Computed values

According to ωB97X-D3(BJ), a gas-phase ligand-exchange intermediate (reactants CrO2Cl2 + AlH(CH3)2, products CrH(O)2Cl + Al(CH3)2Cl) (spin singlet, original and newly formed bonds coexisting) has a Cr–Cl distance (bond broken in the reaction) of 2.41 Å, a Mayer bond order of the Cr–Cl bond broken in the reaction of 0.61, an Al–H distance (bond broken in the reaction) of 1.79 Å, a Mayer bond order of the Al–H bond broken in the reaction of 0.26, a r(Cr–H) for the bond made in the reaction of 1.62 Å and a Mayer bond order of the new Cr–H bond made by the reaction of 0.61. According to ωB97X-D3(BJ), the saddle point for the gas-phase CrO2Cl2 + HI → CrO2ClI + HCl protonolysis reaction (reaction path with spin multiplicity 1) has a length of the breaking Cr–Cl bond of 2.32 Å, a Cr–Cl Mayer BO (bond being broken) of 0.76, a length of the breaking H–I bond of 1.73 Å, a H–I Mayer BO (bond being broken) of 0.68, a Cr···I separation in the nascent bond of 2.80 Å and a Mayer bond order of the developing chromium–iodine bond of 0.66.